Calculated properties

We ran the Bethe-Salpeter equation (on r²SCAN's bands) on Al4Y4O11 (space group P1) and found that its binding energy of the lowest singlet exciton by the Bethe-Salpeter equation is 0.430 eV, its height of the lowest singlet exciton above the lowest triplet is 696.9 meV, its best-polarised oscillator strength of the first bright exciton is 2.5 per nm³, its total oscillator strength of the first bright exciton is 0.84 per nm³, its separation of the lowest singlet from the first that isn't dark is 0.000 meV and its height of the first bright exciton above the lowest singlet is 0.000 meV.